* ordered K1.5Na0.5TeO3 in No. 147: HSE06 hybrid DFT (remark: doubtful: it includes the strain energy of another functional's geometry) ΔE_mix vs. P-3 K2TeO3 and P-3 Na2TeO3 12.47 meV atom⁻¹